Calculated properties

| crystal | symmetry | case | theory | remark | γ_surf [J/m²] |
|---|---|---|---|---|---|
| IrPtSi (iridium platinum silicide) | F-43m | (110) facet, film thickness 9.9 Å | PET-OMAD-S (machine-learned potential) | - | 2.29 |
| Nb-Au compound NbAu4 | R-3m | (0001) facet, film thickness 11.9 Å | GGA-PBEsol | - | 0.81 |
| Sr-Rh-Sn compound SrRh2Sn2 | P4/nmm | (100) facet, film thickness 6.8 Å | optB88-vdW | doubtful: it includes the strain energy of another functional's geometry | 0.95 |
| Nb2CuSi2 | Immm | (010) surface, 12.9 Å film | PET-OMAD-S (machine-learned potential) | - | 2.24 |
| Ta3C2 (tantalum carbide) | R-3m | (11-20) facet, film thickness 10.9 Å | r2SCAN meta-GGA | - | 3.65 |
| Ti-Rh-Al compound TiRh6Al5 | Cmmm | (010) facet, film thickness 12.6 Å | DFT-LDA | doubtful: it includes the strain energy of another functional's geometry | 1.98 |
| KNa2P (potassium sodium phosphide) | Pmmn | (100) facet, film thickness 4.9 Å | r²SCAN+rVV10 | - | 0.45 |
| Rb2PtTe2 | Immm | (100) surface, 10.0 Å film | DFT-LDA | doubtful: it includes the strain energy of another functional's geometry | 0.77 |